DFT (LDA) gives the (110) surface of Mg8Pt2Bi3 (Cmmm) (15.3 Å film) a work function of 3.63 eV.

DFT (r2SCAN) gives a (0001) slab of Mg$_2$Sc$_3$Pd$_4$ (≈9-Å-thick layer with the outermost Sc substituted by Hf, indices in the ordered crystal's lattice basis) a work function of 2.98 eV.

PBEsol+SOC gives a Mn$_2$FeAl$_3$(110) slab (P4/mmm) (4.0 Å thick) a work function of 4.56 eV.

vdW-DF-cx predicts that a Mn$_2$ZnO$_6$(10$\bar{1}$0) slab (P$\bar{3}$1m) (12.4 Å thick) has a work function of 6.87 eV.

EV93 predicts that an YCoSn(100) slab (Pnma) (14.4 Å thick) has a work function of 3.79 eV.

mTASK predicts that a Ca$_3$Mg$_2$Al(110) slab (P4/mmm) (5.4 Å thick) has a work function of 2.24 eV.

DFT (LDA) gives the (101) surface of Mn2NiAl3 (P4/mmm) (8.0 Å film) a work function of 3.96 eV.

DFT-PBEsol predicts that a TiTcCoSn(110) slab (F$\bar{4}$3m) (4.3 Å thick) has a work function of 4.36 eV.

DFT (LDA) gives an IrBiSe(010) slab (P2$_1$/c) (9.5 Å thick) a work function of 4.73 eV.

DFT (LDA) gives a sheet of HfMoSn2Se8 (C2/m) (2 layers) (remark: not the ground state; doubtful) a work function of 5.84 eV.

rev-vdW-DF2 predicts that a LaIrIn$_2$(001) slab (Cmcm) (16.3 Å thick) has a work function of 3.99 eV.

DFT (r2SCAN) predicts that an Y$_6$Al$_2$N(111) slab (Fm$\bar{3}$m) (16.4 Å thick) has a work function of 3.54 eV.

r2SCAN+D3(BJ) gives the (10-10) surface of Mg4IrRh3 (R-3m) (6.3 Å film) a work function of 4.15 eV.

r2SCAN+D3(BJ) gives a sheet of Zr2TaTe6 (C2/m) (1 layer) a work function of 4.70 eV.

DFT (r2SCAN) predicts that a La$_2$Sc(10$\bar{1}$0) slab (R32) (3.6 Å thick) has a work function of 2.72 eV.

DFT (r2SCAN) gives a Ti$_2$NbB$_4$(100) slab (Immm) (7.6 Å thick) a work function of 3.96 eV.

rVV10 gives a 2D form of CrPd$_2$O$_6$ (C2/m) (number of layers: 1) a work function of 7.35 eV.

BEEF-vdW predicts that a Ba$_2$Mg$_3$Pt$_2$(110) slab (C2/m) (4.0 Å thick) has a work function of 2.49 eV.

r2SCAN+SOC predicts that a BaMgPdAl(11$\bar{2}$0) slab (R3m) (11.2 Å thick) has a work function of 2.98 eV.

BLYP predicts that the (110) surface of RhPdZnAl (P4mm) (4.3 Å film) has a work function of 4.16 eV.

MS-PBEl gives a Hf$_2$ZrTiN$_2$(010) slab (Amm2) (7.5 Å thick) a work function of 3.43 eV.

r2SCAN+SOC predicts that the (101) surface of TaRu3Ge2 (P4/mmm) (11.4 Å film) has a work function of 4.60 eV.

hybrid DFT (HSE06) gives the (100) surface of YNiCuSi2 (I-4m2) (5.9 Å film) a work function of 4.30 eV.

hybrid DFT (HSE06) gives a TaNb$_9$(110) slab (P4/mmm) (6.9 Å thick) a work function of 4.75 eV.